Simulation summary

compound  system  method  remark  molecular adsorption energy (negative if bound) [eV]
a-HfO2 with a surface OH coverage of 6.7 per nm²  H2O adsorbed on a full inhibitor layer of isopropanol (bound by iPrOH + OH* → C3H7O* + H2O; 5.0 per nm²), 1.19 nm² cell  optB88-vdW//r2SCAN+rVV10  r2SCAN+rVV10 missed its lab check on layers' densities and losses; one patch of a glass that a learned potential made  -0.84